Crystal  Theory  Remark  k$_{ex}$ per path, adatom ↔ surface atom (T = 25 °C) [s⁻¹]  k$_{ex}$ per path, adatom ↔ surface atom (T = 100 °C) [s⁻¹]  k$_{ex}$ per path, adatom ↔ surface atom (T = 250 °C) [s⁻¹]  k$_{ex}$ per path, adatom ↔ surface atom (T = 400 °C) [s⁻¹]
isolated Co adatom on one Ni layer pseudomorphic with Cu(100)  transition-state theory on RPBE with PBEsol's prefactor  not checked against measurements; the added element's arrangement is assumed; the prefactor is assumed, and may be tenfold off  1.2e+06  2.5e+07  8e+08  5.4e+09